DFT results

| compound | symmetry | functional | remark | energy of mixing from Cd3HgSe4 and Cd3HgS4 in the Pm structure [meV/atom] |
|---|---|---|---|---|
| Cd3HgSe2S2 | Pm | PBE+D3(BJ) | doubtful: it includes the strain energy of another functional's geometry | 3.153 |
| monoclinic Cd<sub>3</sub>HgSeS<sub>3</sub> | Pm, No. 6 | PBE+D3 | doubtful: it includes the strain energy of another functional's geometry | 7.780 |